Calculated properties

Compound, Space group, Functional, Result
Rb2FeCl2F2, C2/m, r²SCAN+U, electron DOS mass m_de 0.59 mₑ; conduction-band effective DOS at 300 K 1.1e+19 cm⁻³; ΔE to next CB (same spin) 0.20 eV; opposite-spin CB edge relative to the overall CB minimum 0.31 eV; m_h* 29 mₑ; m_dh* 20 mₑ
Fr2FeF6, I4/mmm, r²SCAN+U, electron DOS mass m_de 4.2 mₑ; conduction-band effective DOS at 300 K 2.2e+20 cm⁻³; opposite-spin CB edge relative to the overall CB minimum 1.79 eV; m_h* 32 mₑ; m_dh* 14 mₑ; effective density of states for holes at T = 300 K 1.3e+21 cm⁻³
Cs5CoO2Te, P4/mmm, r²SCAN+rVV10, electron DOS mass m_de 1.0 mₑ; conduction-band effective DOS at 300 K 2.5e+19 cm⁻³; ΔE to next CB (same spin) 0.14 eV; m_h* 20 mₑ; m_dh* 9.7 mₑ; effective density of states for holes at T = 300 K 7.6e+20 cm⁻³
hexagonal potassium hexafluorochromate(IV), -, r²SCAN+U, electron DOS mass m_de 9.6 mₑ; conduction-band effective DOS at 300 K 7.5e+20 cm⁻³; ΔE to next CB (same spin) 0.00 eV; opposite-spin CB edge relative to the overall CB minimum 1.47 eV; m_h* 21 mₑ; m_dh* 16 mₑ
CaS2O6, R3, r²SCAN+rVV10, electron DOS mass m_de 1.7 mₑ; conduction-band effective DOS at 300 K 5.5e+19 cm⁻³; gap to the next-higher conduction band 0.69 eV; m_h* 3.0 mₑ; m_dh* 12 mₑ; effective density of states for holes at T = 300 K 1e+21 cm⁻³
CsCe2AgS5, I4/mcm, r²SCAN+rVV10, electron DOS mass m_de 11 mₑ; conduction-band effective DOS at 300 K 8.9e+20 cm⁻³; gap to the next-higher conduction band 0.00 eV; m_h* 0.92 mₑ; m_dh* 1.8 mₑ; effective density of states for holes at T = 300 K 6.1e+19 cm⁻³
ordered Cs0.5Rb0.5BCl4, P-3, r²SCAN+rVV10, electron DOS mass m_de 0.46 mₑ; conduction-band effective DOS at 300 K 7.8e+18 cm⁻³; gap to the next-higher conduction band 0.41 eV; m_h* 9.3 mₑ; m_dh* 15 mₑ; effective density of states for holes at T = 300 K 1.4e+21 cm⁻³
Na2AgYF6, P21/c, r2SCAN, electron DOS mass m_de 0.66 mₑ; conduction-band effective DOS at 300 K 1.3e+19 cm⁻³; gap to the next-higher conduction band 1.22 eV; m_h* 9.0 mₑ; m_dh* 12 mₑ; effective density of states for holes at T = 300 K 1.1e+21 cm⁻³
SbAs3Te6, P21/m, r²SCAN+rVV10, electron DOS mass m_de 0.42 mₑ; conduction-band effective DOS at 300 K 6.9e+18 cm⁻³; gap to the next-higher conduction band 0.19 eV; m_h* 0.47 mₑ; m_dh* 0.93 mₑ; effective density of states for holes at T = 300 K 2.2e+19 cm⁻³
Tl2CdMnBr6, R-3, r²SCAN+U+rVV10, electron DOS mass m_de 0.51 mₑ; conduction-band effective DOS at 300 K 9.2e+18 cm⁻³; ΔE to next CB (same spin) 0.89 eV; m_h* 0.86 mₑ; m_dh* 1.7 mₑ; effective density of states for holes at T = 300 K 5.5e+19 cm⁻³
SrZnNi(PO4)2, P-1, r²SCAN+U, electron DOS mass m_de 22 mₑ; conduction-band effective DOS at 300 K 2.6e+21 cm⁻³; ΔE to next CB (same spin) 0.07 eV; m_h* 13 mₑ; m_dh* 11 mₑ; effective density of states for holes at T = 300 K 8.8e+20 cm⁻³
Rb2FeI4, P21, r²SCAN+U+rVV10, electron DOS mass m_de 22 mₑ; conduction-band effective DOS at 300 K 2.7e+21 cm⁻³; ΔE to next CB (same spin) 0.19 eV; m_h* 4.5 mₑ; m_dh* 5.2 mₑ; effective density of states for holes at T = 300 K 3e+20 cm⁻³